- wurtzite AlN (P63mc), interstitial H, charge 0, spin 1/2, about C3v symmetry, nucleus: Al with 4 N at 1.89 Å, 3.8 Å from the atom with the most spin, mean of 3 alike: PBEsol on HSE06 geometries (remark: this charge is never the stable one) quadrupole coupling eQVzz/h of ²⁷Al 1.53 MHz, net spin on the atom (in its Voronoi cell) 0.004 electrons
- theta-aluminum(III) oxide, oxygen–aluminum divacancy (V_O–V_Al), charge +1, spin 1, on the Al site with 4 O at a mean 1.77 Å and the O site with 3 Al at a mean 1.83 Å, about C1 symmetry, nucleus: Al with 4 O at 1.75 to 1.79 Å, 3.41 Å from the atom with the most spin: r2SCAN on HSE06 geometries quadrupole coupling eQVzz/h of ²⁷Al -7.13 MHz, net spin on the atom (in its Voronoi cell) -0.003 electrons